NiZr2S4 [C2/m], double counting: fixed, kelvin: 600
functional: PBEsol+DMFT at 600 K with a fixed double counting, paramagnetic
charge gap of the paramagnetic DMFT solution: 0.0 eV
effective mass enhancement from dynamical mean-field theory: 2.2
Sommerfeld coefficient γ per formula unit from DMFT: 8.9 mJ/(mol K²)
largest PM-state long-lived site magnetic moment along one axis calculated with DMFT: 0.4 Bohr magnetons
highest DMFT-calculated instantaneous local moment along the quantization axis: 1.05 Bohr magnetons

MnCoPtAl [F-43m], double counting: fixed, kelvin: 1200
functional: PBEsol+DMFT at 1200 K with a fixed double counting, paramagnetic
charge gap of the paramagnetic DMFT solution: 0.0 eV
largest PM-state long-lived site magnetic moment along one axis calculated with DMFT: 3.6 Bohr magnetons
highest DMFT-calculated instantaneous local moment along the quantization axis: 3.74 Bohr magnetons

orthorhombic MoN [No. 62], double counting: following, kelvin: 600
functional: PBEsol+DMFT at 600 K, paramagnetic
charge gap of the paramagnetic DMFT solution: 0.0 eV
effective mass enhancement from dynamical mean-field theory: 1.1
Sommerfeld coefficient γ per formula unit from DMFT: 2.0 mJ/(mol K²)
largest PM-state long-lived site magnetic moment along one axis calculated with DMFT: 0.1 Bohr magnetons
highest DMFT-calculated instantaneous local moment along the quantization axis: 1.65 Bohr magnetons
experimental value: MoN (phase not stated): band gap = 0 eV (a metal, no gap)

orthorhombic MnNiAs [No. 62], double counting: fixed, kelvin: 600
functional: PBEsol+DMFT at 600 K with a fixed double counting, paramagnetic
charge gap of the paramagnetic DMFT solution: 0.0 eV
largest PM-state long-lived site magnetic moment along one axis calculated with DMFT: 3.7 Bohr magnetons
highest DMFT-calculated instantaneous local moment along the quantization axis: 3.80 Bohr magnetons